PBEsol predicts that HfTaNb2Ni4Si8 [I4mm] has a N(E) within ~0.4 eV of EF of 0.582 states/eV per atom, an electron spin polarization in an energy window around EF of -1.52 %, a largest atomic spin magnetic moment of 0.078 μ_B and a HfNbNi2Si4–TaNbNi2Si4 mixing energy (P4mm endmembers as reference) of 1.902 meV atom⁻¹.

revTPSS predicts that a neutral N interstitial in Mg4Ga2N [I41/amd] (28-atom cell) has a N(E) within ~0.4 eV of EF of 0.200 states/eV per atom.

HSE06 gives Mo incorporated on the Ti sublattice (site 2 of 2) in Ti3C2N [C2/m] (1 out of 15) a N(E) within ~0.4 eV of EF of 0.223 states/eV per atom.

r2SCAN predicts that N incorporated on the S sublattice (6-fold site) in Nb3S4 [P6_3/m] (1 out of 16) has a N(E) within ~0.4 eV of EF of 0.403 states/eV per atom.

HSE06 gives Y substituting for Ru in B2 RuAl [Pm-3m] (1 in 16) a N(E) within ~0.4 eV of EF of 0.489 states/eV per atom.

HSE06 predicts that HfTaN2 [P-3m1] has a N(E) within ~0.4 eV of EF of 0.336 states/eV per atom.

rev-vdW-DF2 predicts that La2PdGe2 [C2/m] has a N(E) within ~0.4 eV of EF of 0.637 states/eV per atom.

r2SCAN gives TiNbWAl9 [Cm] a N(E) within ~0.4 eV of EF of 0.214 states/eV per atom.

r2SCAN gives Mo incorporated on the Nb sublattice (site 2 of 2) in Ti2Si3Nb2C7 [Cm] (1 out of 6) a N(E) within ~0.4 eV of EF of 0.297 states/eV per atom.

LDA gives Mo incorporated on the Ir sublattice in IrAl3 [P6_3/mmc] (25% Mo substitution) a N(E) within ~0.4 eV of EF of 0.267 states/eV per atom.

MS1 gives Pt4SSe3Te4 [Pm] a N(E) within ~0.4 eV of EF of 0.302 states/eV per atom.

HSE12s predicts that In substituting for Hg in Na3HgF6 [R3] (1 in 4) (remark: doubtful: the average over energy may be far from the value at the Fermi level itself, and can even change the other way) has a N(E) within ~0.4 eV of EF of 0.412 states/eV per atom.

TM gives YCuZnAl2 [I4mm] (remark: doubtful: the average over energy may be far from the value at the Fermi level itself, and can even change the other way) a N(E) within ~0.4 eV of EF of 0.393 states/eV per atom.

PBEsol predicts that Y2TiNbSi2 [P-4m2] has a N(E) within ~0.4 eV of EF of 0.879 states/eV per atom, an electron spin polarization in an energy window around EF of 3.10 % and a largest atomic spin magnetic moment of 0.098 μ_B.

PBEsol predicts that Zn substituting for Pd (site 4 of 4) in Pd9GaSn2 [P4/mmm] (5.56% Zn) has a N(E) within ~0.4 eV of EF of 0.365 states/eV per atom.

PBEsol predicts that Fe7Ni [P4/mmm] (remark: doubtful) has a N(E) within ~0.4 eV of EF of 1.323 states/eV per atom, an electron spin polarization in an energy window around EF of 9.08 % and a largest atomic spin magnetic moment of 1.779 μ_B.